Simulation summary

BaSrNb4O12 (P2/m) by TM (remark: doubtful: it includes the strain energy of another functional's geometry) -> energy of mixing from BaNb2O6 and SrNb2O6 in the Pbam structure 2.940 meV/atom